r2SCAN+rVV10 predicts that tetragonal Sr$_2$Ag$_4$Sb$_3$As [P-4m2] has a plasma frequency ω$_p$ of 3.96 eV, a v$_F$,rms of 7.18 ×10⁵ m/s, a ρλ of 24.5 ×10⁻¹⁶ Ω m², an ω$_p$,min of 1.64 eV, a max. plasma freq. of 4.71 eV and a ρ$_{0λ}$ along the best axis of 17.7 ×10⁻¹⁶ Ω m².

DFT (r2SCAN) predicts that Ca2IrGe2 [C2/m] has a number of electrons in occupied 5d states per Ir atom of 8.3, an Ir 5d-band center vs. E$_F$ (occupied states) of -2.77 eV, a number of electrons in occupied 4s states per Ge atom of 1.6, a Ge 4s-band center vs. E$_F$ (occupied states) of -8.64 eV, a number of electrons in occupied 4p states per Ge atom of 3.4 and a Ge 4p-band center vs. E$_F$ (occupied states) of -2.71 eV.